DFT results

Q: What does rev-vdW-DF2//r2SCAN+rVV10 give for the reaction B2H6(g) → BH3* + BH3(g) (dissociative adsorption) at the two atoms of one dimer (bare Ge and bare Ge) on Cl-terminated Ge(001)-(2×1) except at the reaction site (periodic surface cell, 2.56 nm²) (remark: r2SCAN+rVV10 missed its lab check on barriers; the products lie above the transition state; the saddle covers only part of the step)?
A: The activation barrier relative to the adsorbed state is 0.95 eV, the transition state energy with respect to the isolated reactants is 0.45 eV and the overall reaction barrier, maximum energy rise from any state to a subsequent state, including product desorption is 1.41 eV.

Q: What does PBE0-D3(BJ)//ωB97X-D3(BJ) give for the gas-phase dissociation GeH3(OiPr) → GeH2(OiPr) + H (remark: not checked against measurements)?
A: The dissociation energy at 0 K is 3.34 eV.